HSE06 run on Sc2InAl3N6 (Pmm2, orthorhombic), Cd incorporated on the Al sublattice (Cd_Al) (site 3 of 3), substituted fraction x = 1/12 finished: substitution energy = 6.09 eV
MS1 run on Hf2Zr2S3Se5 (Pm, monoclinic), Ta incorporated on the Zr sublattice (Ta_Zr) (next to 1 S and 5 Se), substituted fraction x = 1/4 (remark: doubtful: it includes the strain energy of another functional's geometry) finished: substitution energy = 2.30 eV
HSE06 run on US2O9 (P-1, triclinic), N incorporated on the O sublattice (N_O) (site 1 of 9), substituted fraction x = 1/18 (remark: doubtful: it includes the strain energy of another functional's geometry) finished: substitution energy = 4.96 eV
HSE06 run on hexagonal YGaO3 (P63cm), Rh substituting for Ga, 1 in 6 finished: substitution energy = 4.02 eV
r2SCAN+SOC run on Ga7As3Sb4 (Cm, monoclinic), Si incorporated on the Ga sublattice (Si_Ga) (site 5 of 7), substituted fraction x = 1/21 (remark: doubtful: it includes the strain energy of another functional's geometry) finished: substitution energy = 1.32 eV
r2SCAN+rVV10 run on Cr3N2 (C2/m, monoclinic), P incorporated on the N sublattice (P_N) (site 2 of 3), substituted fraction x = 1/18 (remark: doubtful: it includes the strain energy of another functional's geometry) finished: substitution energy = -0.67 eV
r²SCAN run on Cd5HgO6 (C2/m), Ga substituting for Cd (site 2 of 3), 1 in 15 finished: substitution energy = -1.32 eV
rev-vdW-DF2 run on silicon-III, Cd at a substitutional site (Cd_Si), substituted fraction x = 1/64 (remark: doubtful: it includes the strain energy of another functional's geometry) finished: substitution energy = 1.37 eV
MACE-MPA-0 (machine-learned potential) run on D022 Pd3In, vanadium incorporated on the In sublattice, substituted fraction x = 1/8 finished: substitution energy = 1.02 eV
r²SCAN run on Ti4RuNi3Si4 (Pm), Sb substituting for Si (site 4 of 4), 1 in 8 finished: substitution energy = 1.17 eV
r2SCAN+rVV10 run on SrTa2V2O11 (Cm), Zr substituting for Ta (site 2 of 2), 1 in 4 finished: substitution energy = 1.45 eV
LDA run on tetragonal YOCl (P4/nmm), F substituting for O, 1 in 8 (remark: doubtful: it includes the strain energy of another functional's geometry) finished: substitution energy = 1.94 eV
PET-OMat-S (machine-learned potential) run on ZrTiSe3Te (P3m1), Hf substituting for Ti, 1 in 4 (remark: doubtful: it includes the strain energy of another functional's geometry) finished: substitution energy = -0.51 eV
MS-PBEl run on NbWS4 (Cm, monoclinic), Ta incorporated on the Nb sublattice (Ta_Nb) (site 1 of 2), substituted fraction x = 1/6 (remark: doubtful: it includes the strain energy of another functional's geometry) finished: substitution energy = 0.05 eV
PBEsol run on Cs2CaCl2I2 (I4/mmm, tetragonal), Br incorporated on the I sublattice (Br_I), substituted fraction x = 1/10 finished: substitution energy = -0.43 eV
HSE06 run on LaAuGe (P-6m2), Zn substituting for Ge, 1 in 12 finished: substitution energy = 0.78 eV
PBEsol run on Cd3Zn5Te8 (P1, triclinic), As incorporated on the Te sublattice (As_Te) (site 7 of 8), substituted fraction x = 1/16 finished: substitution energy = 1.15 eV
MACE-MPA-0 (machine-learned potential) run on Mg3Y3Cu2Zn (P31m, trigonal), Fe incorporated on the Cu sublattice (Fe_Cu), substituted fraction x = 1/6 finished: substitution energy = 0.94 eV
PBEsol run on VCuGa2 (P4/mmm), Pd substituting for Cu, 1 in 8 finished: substitution energy = -0.61 eV
HSE06 run on W4Se3Te5 (P3m1, trigonal), As incorporated on the Te sublattice (As_Te) (site 3 of 5), substituted fraction x = 1/15 (remark: doubtful: it includes the strain energy of another functional's geometry) finished: substitution energy = 0.67 eV
r²SCAN run on MgV2Ga4 (I4/mmm, tetragonal), Zr incorporated on the vanadium sublattice (Zr_V), substituted fraction x = 1/8 (remark: doubtful: the cells may be in different spin or electronic states, so their differences needn't come from the stated change) finished: substitution energy = -1.55 eV
r²SCAN run on cubic perovskite TlMnCl3 (Pm-3m), O substituting for Cl, 1 in 18 finished: substitution energy = 0.80 eV
PBEsol run on CaPd4Ge2 (P4_2/mnm, tetragonal), Au incorporated on the Pd sublattice (Au_Pd), substituted fraction x = 1/16 finished: substitution energy = 0.54 eV
PET-OMat-S (machine-learned potential) run on Ti5ZnAl2 (C2/m, monoclinic), Sn incorporated on the Al sublattice (Sn_Al), substituted fraction x = 1/8 finished: substitution energy = 0.31 eV